crystal & system & functional & remark & result \\
\hline
Al/Co-terminated CoAl(110) with adsorbed Co(CH3)Cl & - & r2SCAN+rVV10//rev-vdW-DF2 & the same calculation in rev-vdW-DF2 missed its lab check; the energy of spin polarization is rev-vdW-DF2's; the slab's lower magnetic state isn't used & ΔE_form (ref. Co(s), CH4(g), HCl(g), H2(g)) 0.21 eV \\
amorphous 3:1:2 indium-gallium-zinc oxide & O atom (bonded to 3 In and 1 Zn; 3.72 Å from the defect) at interstitial H (charge +1; as a hydroxyl; nearest metals Zn at 2.4 Å, In at 2.5 Å, In at 2.7 Å, Ga at 3.0 Å and In at 3.0 Å) & HSE06 on r2SCAN geometries & such values missed their lab check; a learned potential made the glass; the sign means little, as η is near 1 & ¹⁷O quadrupole coupling C_Q (eQV_zz/h) 2.68 MHz \\
reaction Mo((CH3)3CN)2(N(CH3)2)2* → Mo(CH3C(CH2)(CH3)N)((CH3)3CN)(N(CH3)2)2* + H* on Si-terminated Mo3Si(110) & - & harmonic transition-state theory on rev-vdW-DF2 & this method missed its lab check on barriers & log10 of the rate constant of the forward reaction in s⁻¹ at 200 °C -2.0; log10 of the rate constant of the forward reaction in s⁻¹ at 300 °C 0.7; log10 of the rate constant of the forward reaction in s⁻¹ at 400 °C 2.6; log10 of the site-normalized backward rate constant in s⁻¹ at unit coverages, 300 °C -0.6; log₁₀ of the surface reaction probability per collision from the gas phase at 300 °C 0.0 \\
1T-SnS2 monolayer, free-standing, with one top-side S point vacancy and one Sn atom & - & rev-vdW-DF2 on r2SCAN+rVV10 geometries & not checked against measurements & permeation barrier through the sheet from the upper side, relative to the adsorption site where the atom lands 2.34 eV; penetration barrier from below, relative to the landing site 2.40 eV \\